Task: estimate the rev-vdW-DF2 result for NO on CO/Mo(110) at a precoverage of 10.7 CO/nm² (surface cell area 1.12 nm²) (remark: this method missed its lab check on clean surfaces).
Answer: surface binding energy of the adsorbate, Eb (negative if bound) -2.58 eV and change in E_ads with respect to the pristine surface (positive = less strongly bound) 1.25 eV